First-principles data

Mg2VO4 (Fd-3m) was studied in PBEsol+DMFT, where its long-time d-shell moment in the paramagnet (maximum over sites) equals 0.969 Bohr magnetons and its max. instantaneous d moment equals 1.524 Bohr magnetons.

The point defect N_O in Li2CuO2 (lithium cuprate) (C2/m) (1 in 12) was studied in PBEsol+DMFT, where its long-time d-shell moment in the paramagnet (maximum over sites) equals 0.841 Bohr magnetons and its max. instantaneous d moment equals 0.939 Bohr magnetons.

Within PBEsol+DMFT, KMnCl3 (potassium manganese chloride) (P2_1/m) (remark: not the ground state) is found to have a long-time d-shell moment in the paramagnet (maximum over sites) of 4.863 Bohr magnetons and a max. instantaneous d moment of 4.876 Bohr magnetons.

Au substituting for Ru (next to 4 Al, 1 Pt, 5 Ru and 4 Ti) in TiRu2Pt2Al3 (P4mm) (1 in 8) was studied in PBEsol+DMFT, where its long-time d-shell moment in the paramagnet (maximum over sites) equals 0.100 Bohr magnetons and its max. instantaneous d moment equals 1.550 Bohr magnetons.

Vanadium on the Mo site (next to 1 S, 2 Se and 3 Te) in Mo3S2SeTe3 (Cm) (1 in 15) was studied in PBEsol+DMFT, where its long-time d-shell moment in the paramagnet (maximum over sites) equals 0.158 Bohr magnetons and its max. instantaneous d moment equals 1.837 Bohr magnetons.

Within PBEsol+DMFT, the neutral point defect Si_Co in Hf3Co2Ni4Si6 (C2/m) (45-atom cell) is found to have a long-time d-shell moment in the paramagnet (maximum over sites) of 0.352 Bohr magnetons and a max. instantaneous d moment of 1.375 Bohr magnetons.

Within PBEsol+DMFT, Li5CuO4 (P-1) is found to have a long-time d-shell moment in the paramagnet (maximum over sites) of 0.011 Bohr magnetons and a max. instantaneous d moment of 0.811 Bohr magnetons.

NbAu4 (I4/m) was studied in PBEsol+DMFT, where its long-time d-shell moment in the paramagnet (maximum over sites) equals 0.468 Bohr magnetons, its max. instantaneous d moment equals 1.843 Bohr magnetons and its quasiparticle mass enhancement equals 1.239.

Within PBEsol+DMFT, the neutral point defect V_O (3-fold site) in BaMnS2O8 (P321) (36-atom cell) is found to have a long-time d-shell moment in the paramagnet (maximum over sites) of 4.858 Bohr magnetons and a max. instantaneous d moment of 4.873 Bohr magnetons.

The (11-20) surface of NiCo2Ge2 (P-6m2) (7.7 Å film) was studied in PBEsol+DMFT (remark: not the ground state), where its long-time d-shell moment in the paramagnet (maximum over sites) equals 0.627 Bohr magnetons, its max. instantaneous d moment equals 1.525 Bohr magnetons and its quasiparticle mass enhancement equals 2.017.

Zn substituting for Fe in FePdNi2N (P4/mmm) (1 in 6) was studied in PBEsol+DMFT, where its long-time d-shell moment in the paramagnet (maximum over sites) equals 2.636 Bohr magnetons and its max. instantaneous d moment equals 2.837 Bohr magnetons.

RuIr3Co (C2/m) was studied in PBEsol+DMFT, where its long-time d-shell moment in the paramagnet (maximum over sites) equals 0.657 Bohr magnetons, its max. instantaneous d moment equals 1.608 Bohr magnetons and its quasiparticle mass enhancement equals 1.473.

The point defect Ga_Ge (site 1 of 2) in Fe2AlGe (Pm-3m) (1 in 8) was studied in PBEsol+DMFT, where its long-time d-shell moment in the paramagnet (maximum over sites) equals 0.383 Bohr magnetons and its max. instantaneous d moment equals 1.690 Bohr magnetons.

Within PBEsol+DMFT, RuIr2Co2 (P-3m1) is found to have a long-time d-shell moment in the paramagnet (maximum over sites) of 0.766 Bohr magnetons, a max. instantaneous d moment of 1.623 Bohr magnetons and a quasiparticle mass enhancement of 1.961.

The point defect Mn_Ti in gamma-CuTi-type TiAg (1 in 16) was studied in PBEsol+DMFT, where its long-time d-shell moment in the paramagnet (maximum over sites) equals 3.299 Bohr magnetons and its max. instantaneous d moment equals 3.517 Bohr magnetons.

Within PBEsol+DMFT, the neutral point defect V_Ni (4-fold site) in CoNi5S8 (I-4m2) (28-atom cell) is found to have a long-time d-shell moment in the paramagnet (maximum over sites) of 0.296 Bohr magnetons and a max. instantaneous d moment of 1.556 Bohr magnetons.

Within PBEsol+DMFT, the point defect Mn_Co in CsCl-type cobalt monosilicide (1 in 16) is found to have a long-time d-shell moment in the paramagnet (maximum over sites) of 0.376 Bohr magnetons and a max. instantaneous d moment of 1.760 Bohr magnetons.

Within PBEsol+DMFT, Rh3NiPt3 (Cmcm) is found to have a long-time d-shell moment in the paramagnet (maximum over sites) of 0.349 Bohr magnetons, a max. instantaneous d moment of 1.316 Bohr magnetons and a quasiparticle mass enhancement of 1.380.

TiTaFeCo (F-43m) was studied in PBEsol+DMFT, where its long-time d-shell moment in the paramagnet (maximum over sites) equals 0.660 Bohr magnetons, its max. instantaneous d moment equals 1.784 Bohr magnetons and its quasiparticle mass enhancement equals 1.883.

Within PBEsol+DMFT, the BaRh2In(10-10) surface (P6_3/mmc) (12.0 Å film) is found to have a long-time d-shell moment in the paramagnet (maximum over sites) of 0.134 Bohr magnetons, a max. instantaneous d moment of 1.154 Bohr magnetons and a quasiparticle mass enhancement of 1.207.

Within PBEsol+DMFT, Nb4AlC3 (P6_3/mmc) is found to have a long-time d-shell moment in the paramagnet (maximum over sites) of 0.056 Bohr magnetons and a max. instantaneous d moment of 1.695 Bohr magnetons.

Within PBEsol+DMFT, the point defect Zr_Ta in TaCoNiAl (F-43m) (1 in 8) is found to have a long-time d-shell moment in the paramagnet (maximum over sites) of 0.413 Bohr magnetons and a max. instantaneous d moment of 1.446 Bohr magnetons.

the Zr2CoNiSb2(110) surface (I-42d) (4.3 Å film) was studied in PBEsol+DMFT, where its long-time d-shell moment in the paramagnet (maximum over sites) equals 0.069 Bohr magnetons, its max. instantaneous d moment equals 1.400 Bohr magnetons and its quasiparticle mass enhancement equals 1.039.

Hf3Zr2VN6 (P4mm) was studied in PBEsol+DMFT (remark: not the ground state), where its long-time d-shell moment in the paramagnet (maximum over sites) equals 2.131 Bohr magnetons and its max. instantaneous d moment equals 2.503 Bohr magnetons.

The point defect Al_Nb in Nb2C (diniobium carbide) (P-3m1) (1 in 18) was studied in PBEsol+DMFT, where its long-time d-shell moment in the paramagnet (maximum over sites) equals 0.104 Bohr magnetons and its max. instantaneous d moment equals 1.684 Bohr magnetons.

The point defect Sn_Bi in Pd3Bi2MnO8 (P-1) (1 in 4) was studied in PBEsol+DMFT, where its long-time d-shell moment in the paramagnet (maximum over sites) equals 2.927 Bohr magnetons and its max. instantaneous d moment equals 3.111 Bohr magnetons.

Within PBEsol+DMFT, Mg substituting for Ti in TiV3 (Fm-3m) (1 in 8) is found to have a long-time d-shell moment in the paramagnet (maximum over sites) of 0.623 Bohr magnetons and a max. instantaneous d moment of 2.059 Bohr magnetons.

HCrO2 (Cc) was studied in PBEsol+DMFT, where its long-time d-shell moment in the paramagnet (maximum over sites) equals 2.931 Bohr magnetons and its max. instantaneous d moment equals 3.065 Bohr magnetons.

Within PBEsol+DMFT, the point defect Sc_La in CaLaFe2O6 (Pmn2_1) (1 in 4) is found to have a long-time d-shell moment in the paramagnet (maximum over sites) of 4.229 Bohr magnetons and a max. instantaneous d moment of 4.324 Bohr magnetons.

Within PBEsol+DMFT, FeCo7Pd4 (P3m1) is found to have a long-time d-shell moment in the paramagnet (maximum over sites) of 1.723 Bohr magnetons and a max. instantaneous d moment of 2.390 Bohr magnetons.

Within PBEsol+DMFT, FeRhNi2 (I4/mmm) is found to have a long-time d-shell moment in the paramagnet (maximum over sites) of 2.521 Bohr magnetons and a max. instantaneous d moment of 2.768 Bohr magnetons.

Within PBEsol+DMFT, TiFe4Au (F-43m) is found to have a long-time d-shell moment in the paramagnet (maximum over sites) of 1.530 Bohr magnetons and a max. instantaneous d moment of 2.250 Bohr magnetons.